DFT-LDA run on rhombohedral InScO3(11-20) surface [R3m], thickness t = 3.4 Å (remark: doubtful: it includes the strain energy of another functional's geometry) finished: surface energy γ = 1.31 J/m^2
r2SCAN meta-GGA run on hexagonal TiVInC(11-20) surface [P63mc], thickness t = 6.1 Å finished: surface energy γ = 2.23 J/m^2
HSE06 hybrid DFT run on Y2PtTe [R3m] (remark: doubtful: it includes the strain energy of another functional's geometry) finished: ΔHf = -1.46 eV per atom
r2SCAN meta-GGA run on Cs2RbInI4 [P2/m], neutral In vacancy, 32-atom cell finished: average displacement of first-nearest-neighbor atoms away from the defect site = 0.247 Å, largest displacement of a host atom = 0.377 Å
r²SCAN+SOC run on tetragonal LaPt2B2C(100) surface [I4/mmm], thickness t = 9.6 Å finished: density of states N(E) averaged over approximately EF ± 0.2 eV = 0.366 states/eV per atom
DFT (PBEsol) run on cubic ScNiSn [F-43m] finished: c44 = 36.04 GPa, Poisson's ratio (Voigt–Reuss–Hill average) = 0.313, longitudinal sound velocity vl (polycrystalline) = 5.020 km s⁻¹, polycrystalline shear wave velocity = 2.619 km s⁻¹, Debye temperature ΘD from the average sound velocity = 327.9 K
DFT (PBEsol) run on rhombohedral CsRbO [R3m] finished: lowest zone-center optical phonon frequency (negative if imaginary) = 63.38 cm-1
DFT-LDA run on tetragonal AgCuSb [P4/nmm] finished: density of states N(E) averaged over approximately EF ± 0.2 eV = 0.338 states/eV per atom
PET-OMat-S+D3(BJ) (machine-learned potential) run on MgCd4S5 [I-4m2] finished: bulk modulus B = 58 GPa
B3LYP run on triclinic Sr2AlGeAs [P-1], Sn_Ge defect, 1-in-6 replacement finished: theoretical widest band gap in the vicinity of the Fermi level = 1.007 eV, theoretical energy separation between the highest filled and lowest empty states = 1.007 eV
DFT (PBEsol) run on orthorhombic Sc2Co2Si(100) surface [Immm], thickness t = 3.8 Å finished: density of states N(E) averaged over approximately EF ± 0.2 eV = 0.880 states/eV per atom
HSE06 hybrid DFT run on monoclinic AgAuTe [C2/m] finished: theoretical bandgap = 0.00 eV